{"compound": "BaPt4Pd8", "space_group": "C2/m", "method": "r2SCAN+SOC", "mean density of states in a window of roughly ±0.4 eV centred on E_F [states/eV per atom]": 1.099}